First-principles data

HSE06-D3(BJ)//r2SCAN+rVV10 predicts that the reaction O-H* + TaCl5 → O-TaCl4* + HCl on non-crystalline SiO$_{2}$ with 4.1 surface OH groups per square nanometer (supercell area of 1.45 nm²) (remark: r2SCAN+rVV10 missed its lab check on barriers; a lower path may exist; one patch of a glass that a learned potential made; the saddle may be that of another motion; the slab has a lower form) has an activation barrier (from the adsorbed state) of 0.78 eV and a transition-state energy (relative to the separated reactants) of -0.45 eV.
HSE06-D3(BJ)//r2SCAN+rVV10 gives the reaction BH3(g) → BH2* + H* (dissociative adsorption) at the two atoms of one dimer (bare Si and bare Si) on Si(001)-(2×1) with all other surface sites capped by Cl (surface supercell of 2.36 nm²) (remark: r2SCAN+rVV10 missed its lab check on barriers; a higher saddle may lie on the way; the saddle covers only a later part of the step) an activation barrier (from the start of the path) of 0.04 eV, a transition-state energy (relative to the separated reactants) of -2.23 eV and a reverse barrier of 0.05 eV.
ωB97M-V//r2SCAN+rVV10 predicts that the reaction N-H* + Hf(OtBu)4 → N-Hf(OtBu)3* + tBuOH (Hf(OtBu)4 = tetrakis(tert-butoxo)hafnium) at a full inhibitor layer of acetylacetone (enol) (bound by Hacac + NH2* → C5H7O2* + NH3; 3.4 per nm²), less one molecule per cell, on a-Si$_{3}$N$_{4}$ slab terminated by NH$_{2}$ (4.3 nm⁻²) and NH (4.3 nm⁻²) (supercell area of 1.16 nm²) (remark: not checked against measurements; a higher saddle may lie on the way; crowded by its periodic images; its edge-sharing tetrahedra may be unusually reactive; one patch of a glass that a learned potential made; the slab has a lower form) has an activation barrier (from the adsorbed state) of 3.85 eV.
optB88-vdW//r2SCAN+rVV10 predicts that the reaction O-H* + MoCp2H2 → O-MoH2(C5H5)* + CpH (MoCp2H2 = bis(cyclopentadienyl)dihydridomolybdenum) on non-crystalline Al$_{2}$O$_{3}$ with 7.2 surface OH groups per square nanometer (supercell area of 1.11 nm²) (remark: r2SCAN+rVV10 missed its lab check on barriers; one patch of a glass that a learned potential made; the slab has a lower form) has an activation barrier (from the adsorbed state) of 1.58 eV and a transition-state energy (relative to the separated reactants) of 0.32 eV.
rev-vdW-DF2//r2SCAN+rVV10 predicts that the reaction Mo(PhEt)2 → Mo(PhEt)* + PhEt (Mo(PhEt)2 = bis(ethylbenzene)molybdenum) on non-crystalline Ta$_{2}$O$_{5}$ with 4.7 surface OH groups per square nanometer (supercell area of 1.27 nm²) (remark: r2SCAN+rVV10 missed its lab check on barriers; a lower path may exist; crowded by its periodic images; from a constrained structure, not a true saddle; one patch of a glass that a learned potential made; the slab has a lower form) has an activation barrier (from the adsorbed state) of 2.40 eV.
ωB97M-V//r2SCAN+rVV10 gives the etch step *Hf + *OH + HF(g) + H2O(g) → *Hf-F + H2O(g) + H2O(g) (HF turning OH into H2O, with H2O as the proton's relay) on monoclinic HfO$_{2}$(001) after amination, with 3.8 bridging NH$_{2}$ and 3.8 bridging OH per nm² (cell area 1.06 nm²) (remark: not checked against measurements; a barrierless path may exist; the surface is metastable, as it has a lower form) an activation barrier (from the adsorbed state) of 0.22 eV and a transition-state energy (relative to the separated reactants) of -0.86 eV.
rev-vdW-DF2//r2SCAN+rVV10 gives the reaction AsH3(g) + H* → AsH2* + H2(g) (exchange with a surface group; the two bonds swap partners) at a surface Ge atom on hydrogen-covered germanium (110) surface (surface supercell of 1.36 nm²) (remark: not checked against measurements) an activation barrier (from the adsorbed state) of 1.67 eV, a transition-state energy (relative to the separated reactants) of 1.53 eV, a reverse barrier (from the adsorbed products) of 2.09 eV and an overall barrier (largest rise from any state to a later one, desorption included) of 1.67 eV.
RPBE//r2SCAN+rVV10 predicts that the reaction MoO2Cl2 → MoOCl2* + O* on Ru(0001)-(1×1)-H with H in fcc sites (supercell area of 1.01 nm²) (remark: r2SCAN+rVV10 missed its lab check on barriers) has an activation barrier (from the adsorbed state) of 1.75 eV and a transition-state energy (relative to the separated reactants) of 2.02 eV.
r2SCAN+rVV10 gives the ligand transfer F* + GaCl3 → Cl* + GaFCl2, which hands Cl to a top Al atom (originally bonded to 5 F) on α-AlF3(01-12) at its fivefold site (1.92 nm² cell) (remark: this method missed its lab check on barriers; no saddle was found; the ligand ends on another atom) an activation barrier (from the adsorbed state) of 2.62 eV.
rev-vdW-DF2//r2SCAN+rVV10 predicts that the etch step (*GeH)(*Si)2SiH + HF(g) → (*GeH)(*Si)SiHF + *SiH (HF breaking the Si-Si back bond) on Si0.5Ge0.5(100)-(2×1), with one H on each dimer atom (at the Si that starts bonded to H at 1.49, Si at 2.35, Si at 2.36 and Ge at 2.46 Å, whose 2.36 Å bond breaks, 1.22 nm² cell) (remark: r2SCAN+rVV10 missed its lab check on barriers; one random arrangement of the alloy) has an activation barrier (from the adsorbed state) of 1.48 eV, a transition-state energy (relative to the separated reactants) of 1.26 eV and a reverse barrier of 1.79 eV.
r2SCAN+rVV10 gives the reaction C6H11O* + H2O → C6H12O + OH* at a full inhibitor layer of 3-hexyne (bound by hexyne + H* → C6H11*; 3.0 per nm²) on hydroxylated m-ZrO$_{2}$(-111) surface (4.5 bridging OH/nm²) (supercell area of 1.33 nm²) (remark: this method missed its lab check on layers' densities and losses; the top comes before the co-reactant splits) an activation barrier (from the adsorbed state) of 1.52 eV and a transition-state energy (relative to the separated reactants) of 0.27 eV.
r2SCAN+rVV10 predicts that the reaction HfI4 → HfI3* + I* on bare TiN(100) (1.16 nm² cell) (remark: this method missed its lab check on barriers) has an activation barrier (from the adsorbed state) of 1.03 eV and a transition-state energy (relative to the separated reactants) of -2.89 eV.
r2SCAN on r2SCAN+rVV10 geometries gives the reaction Si-H + HF → Si-F + H2 of one molecule with one Si-H bond in a-SiCN:H with 39 at.% H (modeled as Si$_{36}$N$_{22}$C$_{28}$H$_{54}$) (reaction at the bond whose TS lies lowest of those examined) (remark: barely checked against measurements; the glass is a bond-switching model; probably about 0.2 eV too low, to judge by coupled cluster on molecules) an activation barrier (from the molecule's lowest state beside the bond) of 0.95 eV.
r2SCAN+rVV10 predicts that the etch step *NiCl + *Cl → NiCl2(g) (the Ni is an adatom, and takes Cl from the terrace) on NiAl(110) with 6.5 Cl per nm² on its terrace (0.92 nm² cell) (remark: not checked against measurements) has an activation barrier of 0.22 eV.
r2SCAN+rVV10 predicts that the reaction Mo(PhEt)2 → C16H19Mo* + H* (by C-H scission; Mo(PhEt)2 = bis(ethylbenzene)molybdenum) at a full inhibitor layer of 3-hexyne (bound by hexyne → C6H9* + ½ H2; 3.3 per nm²), less one molecule per cell, on bare molybdenum(110) (supercell area of 1.54 nm²) (remark: not checked against measurements) has an activation barrier (from the adsorbed state) of 0.81 eV.
optB88-vdW//r2SCAN+rVV10 gives the reaction Ru(PhEt)(Et-chd·H)* + H2 → RuH(PhEt)* + Et-chd·H2 on Cu2O(100) with 5.6 bridging OH per nm² (a model of copper's native oxide), carrying the product of O-H* + Ru(PhEt)(Et-chd) → O-Ru(PhEt)(Et-chd·H)* (supercell area of 1.43 nm²) (remark: not checked against measurements; a lower path may exist; a spin crossing wasn't calculated; an unconfirmed saddle; its electronic state is in doubt; the path was followed in a higher electronic state; the saddle may be that of another motion) an activation barrier (from the adsorbed state) of 0.86 eV and a transition-state energy (relative to the separated reactants) of 0.73 eV.
RPBE//r2SCAN+rVV10 predicts that the etch step (*C)3SiH + HF(g) + HF(g) → (*C)3SiF + HF(g) + H2(g) (HF replacing H, with a second HF as the proton's relay) on H-terminated 4H-SiC(0001) (one H per surface Si atom) (in-plane cell area of 0.98 nm²) (remark: r2SCAN+rVV10 missed its lab check on barriers; on the hexagonally stacked one of this polytype's two terraces) has an activation barrier (from the adsorbed state) of 1.86 eV, a transition-state energy (relative to the separated reactants) of 1.70 eV and a reverse barrier (from the adsorbed products) of 2.90 eV.
rev-vdW-DF2//r2SCAN+rVV10 gives the reaction MoCl4* + H2 → MoHCl3* + HCl on wurtzite CoO(0001) with 5.7 bridging OH per nm² (a model of cobalt's native oxide), carrying the product of MoCl5 → MoCl4* + Cl* (supercell area of 1.40 nm²) (remark: not checked against measurements; a lower path may exist; a spin crossing wasn't calculated; the precursor's own reaction is doubtful; this method nearly closes the oxide's gap) an activation barrier (from the adsorbed state) of 0.86 eV and a transition-state energy (relative to the separated reactants) of 0.90 eV.
rev-vdW-DF2//r2SCAN+rVV10 predicts that the reaction MoO2Cl* → MoO2* + Cl* (further dissociation; following MoO2Cl2 → MoO2Cl* + Cl*; the grafted Mo is bonded to three Pt of the surface) on clean (111) surface of Pt (surface supercell of 1.07 nm²) (remark: not checked against measurements; its electronic state is in doubt) has an activation barrier of 0.66 eV and a reverse barrier of 0.11 eV.
r2SCAN+rVV10 gives the reaction In-O + H2O → In-OH + H-O of one molecule with one In-O bond in a-InGaZnO$_{4}$ (reaction at the bond whose TS lies lowest of those examined) (remark: barely checked against measurements; a learned potential made the glass; probably about 0.2 eV too low, to judge by coupled cluster on molecules; the search is unsure in glasses with a metal; the molecule may have easier ways to react; the attacked bond doesn't fully break; includes the molecule's move from another atom, where it may react more easily) an activation barrier (from the molecule's lowest state beside the bond) of 0.11 eV.
rev-vdW-DF2//r2SCAN+rVV10 gives the reaction SiH3* → SiH2* + H* (decomposition of an adsorbed fragment; the group's H moves to a surface Si atom that is three or more bonds from its site, and its Si atom bonds to a surface Si atom that is two bonds from its site) at the two atoms of one dimer (Si-SiH3 and Si-H) on otherwise clean Si(001)-2×1 with one P atom in the nearest top site of the same kind that isn't bonded to the site (surface supercell of 2.36 nm²) (remark: r2SCAN+rVV10 missed its lab check on barriers; a bare dimer is flat rather than buckled in some state; its electronic state is in doubt) an activation barrier of 1.20 eV and a reverse barrier of 1.54 eV.
HSE06-D3(BJ)//r2SCAN+rVV10 predicts that the reaction Ga(CH3)3(g) + H* → Ga(CH3)2* + CH4(g) (exchange with a surface group; the molecule's C atom bonds to the surface group's H atom, and the rest of the molecule stays on the surface) at a surface Ga atom on H-precovered GaN(0001) (75% H coverage of the top-layer atoms, lateral cell area 1.05 nm²) (remark: not checked against measurements; other bonds change too) has an activation barrier (from the start of the path) of 2.42 eV and a transition-state energy (relative to the separated reactants) of 0.93 eV.
r2SCAN+rVV10 gives the reaction Cl* + H* → HCl(g) (recombinative desorption) at the two atoms of one dimer (Si-Cl and Si-H) on hydrogen-covered Si(001)-(2×1) surface, apart from the reaction site, with one arsenic atom in the nearest equivalent top-layer site that has no bond to the reaction site (no H on As, 2.36 nm² surface cell) (remark: this method missed its lab check on barriers; the saddle may be that of another motion) an activation barrier of 2.81 eV, a reverse barrier (from the adsorbed products) of 0.07 eV and an overall barrier (largest rise from any state to a later one, desorption included) of 3.05 eV.
r2SCAN+rVV10 gives the etch step NF3(g) → F (on 1 Ir) + NF2 (on 1 Ir) (NF3 breaking its N-F bond) on adsorbate-free Ir(111) (cell area 1.02 nm²) (remark: not checked against measurements) an activation barrier (from the adsorbed state) of 0.10 eV, a transition-state energy (relative to the separated reactants) of -0.38 eV, a reverse barrier of 1.75 eV and an overall barrier (largest rise from any state to a later one) of 0.10 eV.
rev-vdW-DF2//r2SCAN+rVV10 predicts that the reaction H* + H* → H2(g) (recombinative desorption) at two neighbouring top atoms (Sc-H and Ga-H) on H-precovered GaN(0001) (75% H coverage of the top-layer atoms, lateral cell area 1.05 nm²) (remark: r2SCAN+rVV10 missed its lab check on barriers) has an activation barrier of 0.87 eV, a reverse barrier (from the adsorbed products) of 0.33 eV and an overall barrier (largest rise from any state to a later one, desorption included) of 0.87 eV.